DFT results

r2SCAN meta-GGA gives orthorhombic ScTaO4 (Pnc2, #30) (spin polarisation off) an E_f of -3.47 eV/atom. r2SCAN meta-GGA predicts that cubic Pt6Ag2B (Fm-3m, #225) has a magnetic moment of 0.00 Bohr magnetons per atom.